DFT results

Task: estimate the PET-OMAD-S (machine-learned potential) result for Zr4AlSn (P-6m2).
Answer: lowest optical phonon at the zone centre (negative if imaginary) 76.89 cm⁻¹

Q: What does PBEsol give for hexagonal ScGa3C3 (P-6m2)?
A: The lowest optical phonon at the zone centre (negative if imaginary) is 57.28 cm⁻¹.

Task: estimate the r²SCAN result for orthorhombic ordered Sn0.125Si0.875 (Amm2) (-2% isotropic strain within the (001) plane).
Answer: lowest optical phonon at the zone centre (negative if imaginary) 59.21 cm⁻¹

Q: What does PET-MAD-S 1.6 (machine-learned potential) give for tetragonal NbW2 (I4/mmm)?
A: The lowest optical phonon at the zone centre (negative if imaginary) is 137.9 cm⁻¹.

Task: estimate the LDA result for trigonal ordered MgSe0.25Te0.75 (P3m1) (-0.5% isotropic strain within the (0001) plane).
Answer: lowest optical phonon at the zone centre (negative if imaginary) 29.02 cm⁻¹ and mean electronic relative permittivity 5.479

Task: estimate the PBE result for MgSiN2 (R3m) (+1.5% biaxial strain in the (0001) plane).
Answer: lowest optical phonon at the zone centre (negative if imaginary) 208.7 cm⁻¹

Q: What does PBEsol give for a two-dimensional crystal of TeMoO6?
A: The lowest optical phonon at the zone centre (negative if imaginary) is 77.21 cm⁻¹.

Task: estimate the r²SCAN result for trigonal CaMg2Bi2 (P-3m1) (uniaxial ε_[0001] = +3%, ε⊥ = 0).
Answer: lowest optical phonon at the zone centre (negative if imaginary) 56.22 cm⁻¹

Q: What does PBE+D3 give for GeSSe (P3m1) (+0.5% uniaxial strain along [1-100])?
A: The lowest optical phonon at the zone centre (negative if imaginary) is 145.8 cm⁻¹.

Task: estimate the PBEsol result for rhombohedral MgInAlO4 (R3m) (under uniaxial strain of +1% in the [1-100] direction).
Answer: lowest optical phonon at the zone centre (negative if imaginary) 117.3 cm⁻¹

Q: What does PBE give for BC8 Si (under biaxial strain of +2% in the (001) plane, other dimensions fixed)?
A: The lowest optical phonon at the zone centre (negative if imaginary) is 158.8 cm⁻¹.

Q: What does PBEsol+U give for cubic Ti3AlN (Pm-3m) (1.5 GPa)?
A: The lowest optical phonon at the zone centre (negative if imaginary) is 170.5 cm⁻¹.

Q: What does SevenNet-0 (machine-learned potential) give for orthorhombic K2TiWO6 (Amm2)?
A: The lowest optical phonon at the zone centre (negative if imaginary) is 81.03 cm⁻¹.

Q: What does SevenNet-l3i5+D3(BJ) (machine-learned potential) give for cubic K3Bi (Fm-3m) (under uniaxial strain of +2% in the [110] direction)?
A: The lowest optical phonon at the zone centre (negative if imaginary) is 61.13 cm⁻¹.

Q: What does PBEsol give for a two-dimensional crystal of Ge2PBr?
A: The lowest optical phonon at the zone centre (negative if imaginary) is 42.62 cm⁻¹.

Task: estimate the LDA result for Li3OCl (Pm-3m).
Answer: lowest optical phonon at the zone centre (negative if imaginary) 158.4 cm⁻¹